DFT results

According to PBEsol, FeNiB2 (Amm2) has a volume of 8 Å³ per atom. At the optB88-vdW level, ordered CdSe0.25Te0.75 (R3m) (under biaxial strain of +3% in the (10-10) plane) shows a volume of 36 Å³ per atom.